1. hexagonal NbZrHfN₃ (P-6m2, #187): DFT-HSE06 density of states within about 0.4 eV of the Fermi energy 0.297 states/eV per atom
2. trigonal V₂O (P-3m1, #164): DFT (LDA) density of states within about 0.2 eV of the Fermi energy 0.661 states/eV per atom, average Fermi velocity 2.570 10⁵ m/s
3. trigonal Zn₃CdSe₃Te (P3m1, #156), +0.75% uniaxial deformation along [11-20]: optPBE-vdW calculated bandgap 0.00 eV
4. MnSnAl (P42/mmc): DFT-r2SCAN (remark: doubtful) elastic stiffness constant C44 50.77 GPa, Poisson's ratio (Voigt–Reuss–Hill average) 0.236, vL (polycrystal) 4.884 km/s, shear sound speed (polycrystalline) 2.872 km/s, ΘD (elastic) 355.7 K
5. Zn2SbTe (P-6m2): DFT-PBEsol bulk modulus 63 GPa
6. β-cristobalite silicon(IV) oxide (I-42d, #122), +1.5% shear, axes [110] and [001]: G0W0+BSE binding energy E_bind of the lowest momentum-direct exciton 1.384 eV, index of refraction at 589 nm (excitons included) 1.501; vs measured: unstrained SiO2 (quartz): refractive index 1.544 (at 589 nm, single tabulated index); unstrained SiO2 (α-quartz, P3121): exciton binding energy 0.6 eV (single crystal, approximate, absorption edge minus first exciton peak)
7. rhombohedral AlGa₃Zn₂O₈ (R-3m, #166), +1.5% isotropic strain within the (0001) plane: DD-RSH-CAM calculated lowest direct band-gap energy E_dir 6.279 eV
8. AgAlS2 (P3m1), +3% biaxial strain in the (0001) plane, other dimensions held: DFT-r2SCAN lowest Γ-point phonon frequency excluding acoustic modes (imaginary reported as negative) 18.59 cm⁻¹, average ε∞ 6.684, isotropically averaged refractive index n(λ → ∞) 2.585, extraordinary minus ordinary refractive index 0.158; vs measured: unstrained AgAlS2 (chalcopyrite, I-42d): refractive index 2.3
9. rhombohedral Zn₂Hg₂CdSe₅ (R3m, #160), +3.6% isotropic strain within the (0001) plane: Stillinger-Weber (force field) V/N 26.8 Å³/atom
10. cubic IrCaLiH₆ (F-43m, #216): DFT-HSE06 heat of formation -0.65 eV/atom
11. rhombohedral ZnCuMn₃Hf (R3m, #160): HSE03+SOC V/N 13.1 Å³/atom
12. rhombohedral Sn₂PbSrO₆ (R3, #146), -0.8% uniaxial deformation along [0001]: SevenNet-0 (machine-learned potential) energy relative to the unstrained structure 0.212 meV/atom, axial stress under uniaxial loading (tensile positive) -0.560 GPa
13. magnesite (magnesium carbonate), under 5 GPa: DFT-r2SCAN cell length a 4.592 Å, length of lattice vector c 14.58 Å, ρ 3.155 g cm⁻³, average nearest-neighbour interatomic distance 1.441 Å, min. C–1NN distance 1.286 Å, largest C–ligand distance in the first coordination shell 1.286 Å; vs measured: MgCO3 (R-3c) at ambient pressure: density 2958 kg/m³ (293 K); MgCO3 (magnesite, R-3c) at ambient pressure: a = 4.633, c = 15.013 Å (single crystal, natural crystal)
14. BaAlSiN3 (P21): DFT-HSE06 V/N 12.6 Å³/atom
15. tetragonal PbMg₂Se₄ (I-42m, #121): r2SCAN+SOC (remark: doubtful) electron effective mass m* 0.65 m0
16. hexagonal NiRh₃ (P-6m2, #187): DFT-PBEsol (remark: not the ground state; doubtful) V/N 12.9 Å³/atom
17. cubic Fe₃W (Pm-3m, #221): revTPSS density of states within about 0.2 eV of the Fermi energy 0.965 states/eV per atom, average Fermi velocity 3.209 10⁵ m/s, near-EF spin polarization -24.09 %, maximum spin magnetic moment on a single atom 0.910 μ_B
18. trigonal Al₈HfTi₃ (P3m1, #156): DFT-PBEsol lowest Γ-point phonon frequency excluding acoustic modes (imaginary reported as negative) 108.8 cm⁻¹
19. rhombohedral AlGaP₂ (R-3m, #166), +3% isotropic strain within the (0001) plane: PET-OMAD-S (machine-learned potential) lowest Γ-point phonon frequency excluding acoustic modes (imaginary reported as negative) 53.44 cm⁻¹
20. tetragonal CuLaTe (P4/nmm, #129): DFT-PBEsol (remark: without LO-TO splitting) highest-frequency Γ mode without LO–TO splitting 149 cm⁻¹
21. tetragonal Cs₂AsCl₅ (I4mm, #107): DFT-r2SCAN static dielectric constant ε0 6.7
22. triclinic Mg₄Si₃GeN₈ (P1, #1), -1.2% uniaxial deformation along [010]: PBE0 calculated lowest direct band-gap energy E_dir 6.303 eV
23. trigonal Mo₂TaS₂Se₄ (P3m1, #156): PET-OMat-S (machine-learned potential) (remark: doubtful: it includes the strain energy of another functional's geometry) heat of formation -0.61 eV/atom
24. tetragonal Al₂SrSe₄ (P4/nbm, #125): DFT-PBEsol elastic stiffness constant C33 99.31 GPa, elastic stiffness constant C44 20.64 GPa, highest zone-center phonon frequency of the computed cell 436.1 cm⁻¹, Poisson's ratio (Voigt–Reuss–Hill average) 0.246, vL (polycrystal) 3.855 km/s, shear sound speed (polycrystalline) 2.239 km/s